Computed values

| Formula | Space group | Case | Theory | Remark | Result |
|---|---|---|---|---|---|
| AgEuP | P63/mmc, hexagonal | bismuth atom occupying a phosphorus lattice site, 1/8 substitution | HSE06 | - | DOS near E_F (about ±0.4 eV) 0.038 states/eV per atom; spin polarisation of the electronic states near the Fermi level 86.55 %; total spin moment m_s of the cell 56 μB; highest spin magnetic moment among all atomic sites 6.954 μB |
| KLi2SbSe4(100) surface | I-42m, tetragonal | slab thickness = 10.5 Å | HSE06 | - | E_surf 0.21 J/m^2 |
| Cd7Se8Y | Fmm2, orthorhombic | near pair | HSE12s | doubtful: it includes the strain energy of another functional's geometry | pair association energy (negative favors association) 0.900 eV |
| AuIn2Ni | - | (11-20) film, t ≈ 8 Å, outermost In atoms replaced with Al | MGGAC | - | DOS near E_F (about ±0.2 eV) 0.452 states/eV per atom |